Computed values

KYO<sub>2</sub> (R-3m) was studied in PBEsol, where its lowest zone-centre optic mode frequency (negative when imaginary) equals 106.6 cm^-1, its κ<sub>l</sub>,avg (300 K) equals 8.335 W m-1 K-1, its phonon thermal conductivity perpendicular to the c-axis at 300 K equals 10.39 W m-1 K-1, its κ<sub>L</sub>,c(300 K) equals 4.227 W m-1 K-1 and its direction-averaged lattice contribution to the thermal conductivity at 300 K with every element isotopically pure equals 8.399 W m-1 K-1.

Within PBEsol, SnSiO<sub>3</sub> (R-3) is found to have a lowest zone-centre optic mode frequency (negative when imaginary) of 119.0 cm^-1, an average ε<sub>∞</sub> of 4.611, a mean long-wavelength refractive index of 2.147 and an optical birefringence (extraordinary minus ordinary) of 0.008.